DFT results

We ran r²SCAN on a neutral H interstitial in IrRh4Al5 [P4/mmm] (40-atom cell, from the pure elements) and found that its formation energy is 1.47 eV.